At the r2SCANh level, Mg2Ti3O8 (P63mc, #186) shows a formation energy from the elements of -3.2 eV atom⁻¹. At the DFT-r2SCAN level, Sc5Te8(20-1) surface (C2/m, #12) shows a surface energy σ of 0.4 J/m2. According to r2SCAN+rVV10, NiAs-type titanium arsenide has a shear modulus G of 74 GPa and an E-modulus of 187 GPa. At the r2SCAN (on a learned potential's structures, which DFT didn't relax again where its forces were small, with any size correction from that potential's own relaxations) level, erbium aluminate perovskite (remark: here with no correction for the supercell's size) shows an Em(V_O) along the lowest-barrier path of 0.73 eV.